the gas-phase ion-pair formation e⁻ + SiF2ClBr → SiFClBr⁺ + F⁻ + e⁻ was studied in r2SCAN-D4//ωB97X-D3(BJ) (remark: not checked against measurements), where its thermodynamic energy threshold E_thr at 0 K equals 11.38 eV.
Within B2GP-PLYP-D3(BJ)//ωB97X-D3(BJ), the gas-phase dissociative electron attachment e⁻ + CoHF2 → CoF2 + H⁻ (remark: not checked against measurements; spin-contaminated) is found to have a thermodynamic energy threshold E_thr at 0 K of 0.38 eV.
the gas-phase dissociative electron attachment e⁻ + As(O)H2 → AsH2⁻ + O was studied in r2SCAN-D4//ωB97X-D3(BJ) (remark: not checked against measurements), where its thermodynamic energy threshold E_thr at 0 K equals 2.32 eV.
Within ωB97M-V//ωB97X-D3(BJ), the appearance of Cl⁺ from gaseous ReOCl under electron impact (co-products: ReO + 2 e⁻) (remark: not checked against measurements; a ground state's spin is unsure; lacks the spin-orbit correction) is found to have a thermodynamic energy threshold E_thr at 0 K of 17.58 eV.